With PET-OMAD-S (machine-learned potential), we obtain for monoclinic Sr₂Ca₂Pb₂P₂BiSb (space group Cm) a formation energy from the elements of -0.69 eV/atom.
Calculations on MgZn3O4 (space group I4/mmm) with LDA yield a formation energy from the elements of -2.10 eV/atom.
Calculations on orthorhombic BeZnTe₂ (space group Pmc2₁) with HSE06 yield a formation energy from the elements of -0.53 eV/atom.
With PET-OMAD-S (machine-learned potential), we obtain for tetragonal Hf₂Ru (space group I4/mmm) a formation energy from the elements of -0.45 eV/atom.
With HSE06, we obtain for Ti3Ir (space group Fm-3m) (remark: doubtful: the cells may be in different spin or electronic states, so their differences needn't come from the stated change) a formation energy from the elements of -0.53 eV/atom.
With PET-MAD-S 1.6 (machine-learned potential), we obtain for tetragonal HfTa₂Mo (space group P4/mmm) a formation energy from the elements of -0.10 eV/atom.
With optB86b-vdW, we obtain for tetragonal TiAgZnCd (space group P4mm) a formation energy from the elements of -0.09 eV/atom.
With LDA, we obtain for trigonal HfRePtSe₆ (space group P3m1) (remark: doubtful: it includes the strain energy of another functional's geometry) a formation energy from the elements of -0.52 eV/atom.
With PBEsol, we obtain for monoclinic Cd₃Ge₃S₂Se₂Te₂ (space group Cm) a formation energy from the elements of -0.30 eV/atom.
Calculations on MgZn5S2Se2Te2 (space group P1) with PET-MAD-S 1.6 (machine-learned potential) yield a formation energy from the elements of -0.88 eV/atom.
Calculations on orthorhombic W₂Ru₂CN (space group Imm2) with PBEsol yield a formation energy from the elements of 0.11 eV/atom.
With SevenNet-0 (machine-learned potential), we obtain for rhombohedral CaSc₂HfO₆ (space group R3̄) a formation energy from the elements of -3.44 eV/atom.
With r2SCAN-L, we obtain for orthorhombic Hg₆STe₅ (space group C222) (remark: doubtful: it includes the strain energy of another functional's geometry) a formation energy from the elements of -0.12 eV/atom.
Calculations on Ca2MgNP (space group P4/mmm) with LDA yield a formation energy from the elements of -1.27 eV/atom.
Calculations on hexagonal Ti₃AsN₂ (space group P6₃/mmc) with MACE-MPA-0 (machine-learned potential) yield a formation energy from the elements of -1.44 eV/atom.
Calculations on tetragonal Y₂PdCd (space group P4/mmm) with LDA yield a formation energy from the elements of -0.65 eV/atom.
Calculations on rhombohedral CaMgPCl (space group R3̄m) with PET-OMAD-S+D3(BJ) (machine-learned potential) yield a formation energy from the elements of -1.58 eV/atom.
With r2SCAN, we obtain for trigonal BaScHg₂Al₂ (space group P3̄m1) a formation energy from the elements of -0.46 eV/atom.
Calculations on orthorhombic VMoSiGe (space group Pmm2) with OFR2 yield a formation energy from the elements of -0.14 eV/atom.
Calculations on hexagonal V₄SiC₂P (space group P6̄m2) with PET-OMAD-S (machine-learned potential) yield a formation energy from the elements of -0.72 eV/atom.
Calculations on monoclinic MgCu₂SiS₃Se (space group Cm) with r2SCAN+SOC yield a formation energy from the elements of -0.80 eV/atom.
Calculations on PtAg2Cu (space group Cmmm) with MS-PBEl yield a formation energy from the elements of 0.05 eV/atom.
With LDA, we obtain for tetragonal YFeSi (space group P4/nmm) (remark: doubtful: it includes the strain energy of another functional's geometry) a formation energy from the elements of -0.68 eV/atom.
With SevenNet-0 (machine-learned potential), we obtain for tetragonal Hf₂Zr₂CN₃ (space group P4/mmm) a formation energy from the elements of -1.59 eV/atom.